Calculated properties

a near-interface V_Si in the Si(001)/SiO2 system, interface model 3 (4.8 Å into Si from interface 2, 4-fold Si-coordinated site) was studied in HISS (remark: one site in one model; a nearby site is lower; a lower state of another sort isn't counted; the defect moves or rebonds away from this site; not converged with the cell's size; the same calculation in HSE06 missed its lab check), where its effective correlation energy U (charge 0) equals 0.41 eV.

an interstitial O2 in amorphous InGaZnO_x (In:Ga:Zn = 3:1:1) (site: beside a void, form at q = 0: triplet O2, metal bonds: none on either O) was studied in DFT-r2SCAN (remark: a learned potential made the glass; not checked against measurements, and a related check on crystals missed; one site in one model; includes a lasting rearrangement of the glass; in a larger cell the conduction band may take its electrons), where its effective correlation energy U equals 0.14 eV.

Within DFT-HSE06, an O vacancy near the interface of SiO2 on 4H-SiC(11-20) (4.7 Å into the amorphous SiO2 from interface 2, at a site bonded to 2 Si) (remark: one site in one model; not converged with the cell's size; this method missed its lab check) is found to have an effective correlation energy U (charge +1) of -1.72 eV.

Within HSE06 (relaxed in HSE06), O interstitial in amorphous In-Ga-Zn-O (In:Ga:Zn = 1:2:1) (at a site where it rests at charge 0 as a peroxide ion, with O bonded to Ga at 1.93 Å, Zn at 2.11 Å, and O bonded to Ga at 1.93 Å, In at 2.23 Å) (remark: a learned potential made the glass; not checked against measurements, and a related check on crystals missed; one site in one model) is found to have an effective correlation energy U of -0.26 eV.

an interstitial O2 molecule in a-GaZnO with Ga:Zn = 1:5 (mean of void-adjacent sites) was studied in DFT-r2SCAN (remark: a learned potential made the glass; not checked against measurements, and a related check on crystals missed), where its effective correlation energy U equals 0.16 eV.

an interstitial O2 in amorphous InGaZnO_x (In:Ga:Zn = 3:2:1) (mean of void-adjacent sites) was studied in DFT-HSE06 (remark: a learned potential made the glass; not checked against measurements, and a related check on crystals missed), where its effective correlation energy U equals 0.27 eV.

Within DD-PBE0, O interstitial in amorphous In-Ga-Zn-O (In:Ga:Zn = 1:4:1) (at a site where it rests at charge 0 as a peroxide ion, with O bonded to Ga at 1.85 Å, and O bonded to Ga at 1.87 Å, Ga at 2.26 Å) (remark: a learned potential made the glass; not checked against measurements, and a related check on crystals missed; a single hole may be bound too weakly; one site in one model; includes a lasting rearrangement of the glass; a lower form of another sort isn't counted) is found to have an effective correlation energy U of -1.16 eV.

H_i in the interfacial region of Si3N4 on Si(001) (0.3 Å into the Si from interface 2, bonded to 1 N at charge +1, bonded to 1 N at charge -1) was studied in HISS (remark: one site in one model; the H stays a proton, with its electrons on the stack's own atoms; the same calculation in HSE06 missed its lab check), where its effective correlation energy U (charge 0) equals 0.56 eV.

an interstitial O2 molecule in a-GaZnO with Ga:Zn = 1:2 (site: beside a void, form at q = 0: triplet O2, metal bonds: none on either O) was studied in DD-PBE0 (remark: a learned potential made the glass; not checked against measurements, and a related check on crystals missed; one site in one model; includes a lasting rearrangement of the glass), where its effective correlation energy U equals 0.25 eV.

an interstitial O2 in amorphous InGaZnO_x (In:Ga:Zn = 2:3:1) (site: beside a void, form at q = 0: triplet O2, metal bonds: none on either O) was studied in HISS (remark: a learned potential made the glass; not checked against measurements, and a related check on crystals missed; one site in one model; includes a lasting rearrangement of the glass), where its effective correlation energy U equals 0.09 eV.

Within HISS, O vacancy near the amorphous SiO2/amorphous InGaZnO4 interface (model 2) (within a-SiO2, 3.0 Å beyond interface 2, first shell of 2 Si) (remark: one site in one model; a nearby site is lower; a lower state of another sort isn't counted; the same calculation in HSE06 missed its lab check) is found to have an effective correlation energy U (charge +1) of -1.76 eV.

oxygen interstitial (O_i) in amorphous InGaZnO4 (at a site where it rests at charge 0 as a peroxide ion, with O bonded to Ga at 1.94 Å, Ga at 2.32 Å, and O bonded to Ga at 1.89 Å, Zn at 2.27 Å, Zn at 2.36 Å) was studied in DFT-r2SCAN (remark: a learned potential made the glass; not checked against measurements, and a related check on crystals missed; a single hole may be bound too weakly; one site in one model), where its effective correlation energy U equals -0.53 eV.